Calculated properties

Formula	Space group	Case	Method	Remark	Result
Au2AgGe2Si3P6(1 1 1) surface	I-42m	-	DFT-r2SCAN	may be polar	E_surf 0.97 J/m^2
orthorhombic GaScSr2O5	-	-	DFT-r2SCAN	-	computed energy gap 3.44 eV
MnGe5Te6Se	R3m	double counting: fixed, bands: r2scan, kelvin: 600	r2SCAN+DMFT at 600 K with a fixed double counting, paramagnetic, with an assumed rate for phonons	with mostly assumed scattering	DMFT-calculated specific electrical resistance at 600 K 188 μΩ-cm; S (DMFT, 600 K) 27 μV K⁻¹
MoIn2S2	P6_3/mmc	-	vdW-DF-cx	-	formation energy -0.53 eV per atom
W4ZrY7N16	Pm	-	r2SCAN, quasi-harmonic to first order	-	r2SCAN-calculated average linear thermal expansivity at room temperature 5.8 10⁻⁶/K; linear thermal expansivity α averaged from 300 K to 1000 K using the r2SCAN meta-GGA 6.8 10⁻⁶/K; r2SCAN Grüneisen parameter γ at room temperature 1.14; isochoric temperature derivative of pressure at room temperature from r2SCAN 2.39 MPa/K
Al2HgGeAs4	I-42m	-	DFT-r2SCAN	-	net magnetic moment μ 0.00 μB per atom
CuTbO3	Pnma	-	r2SCAN+U	-	volume 10.8 A^3/atom
Sc3O4	Fd-3m	(100) surface	DFT-PBEsol	-	E_surf 1.08 J/m^2
Te3Se3	Cm	-	r2SCAN+rVV10	-	mass per unit volume 4.97 g cm⁻³; energy relative to competing phases 133 meV/atom; cohesive energy 2.49 eV per atom
AlGaBiYO6(0 0 1) surface	P2_1	-	DFT-r2SCAN	-	E_vac − E_VBM 5.99 eV
TlGdTi2O6	Pmn21	-	HSE06, on the structure from r2SCAN, of the electrons alone, at long wavelengths	-	optical birefringence from the HSE06 hybrid functional 0.062; refractive index n (HSE06) 2.463
Ti2LaBaO5N	P1	-	Meep, on r2SCAN with the gap of HSE06	-	ER of the wire-grid polarizer (WGP) at 193 nm 40.7 dB; TM transmittance of the wire-grid polarizer at 193 nm 27 %